1. Nb6 S8 V1 (P2/m): DFT (r2SCAN) D_calc 5.84 g/cc, cohesion energy 5.65 eV/atom, DOS(EF) 0.328 per eV per atom